[HSE06 ΔSCF on r2SCAN+rVV10 geometries] amorphous Ta2O5 with 4.7 OH per nm², N atom (in C6H18N3Ta; bonded to 2 C and Ta; one of 3 alike) of the adsorbed product of the step O-H* + O-Ta(NMe2)4* → (O)2Ta(NMe2)3* + HNMe2 (earlier: Ta(NMe2)5 binds at O-H and loses NMe2 as HNMe2), coverage 0.79 per nm² (remark: not checked against measurements; one small patch, and a learned potential made the glass; the surface is metastable, as it has a lower form; the product may have lower forms): N 1s BE shift, ref. N bonded to 2 C and Ta in gaseous Ta(NMe2)5, averaged over 5 such atoms = 0.80 eV
[r2SCAN ΔSCF on HSE06 geometries] SiO2 on Si3N4, N atom (bonded to 3 Si at 1.66 to 1.93 Å; 3.6 Å from the defect's centre; 4.0 Å into the amorphous Si3N4 from the other interface) at a Si dangling bond (backed by three N) with Sb in place of the Si (charge -2; 6.5 Å into the amorphous Si3N4 from the interface) in a stack (remark: atoms' shifts narrowly missed their lab check; one small model of the interface; the defect has rebonded away from its first site): ΔEB(N 1s) referenced to the average line position inside the a-Si3N4 layer without the defect = -2.39 eV
[HSE06 ΔSCF on r2SCAN+rVV10 geometries] amorphous SiO2 with 4.1 Si-CH3 per nm², N atom (bonded to O and Si of the surface) of adsorbed atomic N, coverage 0.69 per nm² (remark: not checked against measurements; one small patch, and a learned potential made the glass; at best metastable, as a reacted form is lower; a bond of the surface opens; less sure, as electrons probably drifted into a level that the hole pulls down; about the mean of a spin-split line): N 1s binding energy shift relative to N bonded to 3 H in gas-phase NH3 = -0.58 eV
[PBEsol ΔSCF on r2SCAN+rVV10 geometries] fluorinated monoclinic HfO2(-111), with 18.3 F per nm², N atom (bonded to 2 C and Hf, and to Hf of the surface) of intact adsorbed Hf(NEtMe)4, coverage 0.76 per nm² (remark: not checked against measurements; the surface is metastable, as it has a lower form; a bond of the surface opens): N 1s core-electron binding energy (CEBE) relative to that of N with 2 C and one Hf as bonded neighbors in the free TEMAH molecule = 2.19 eV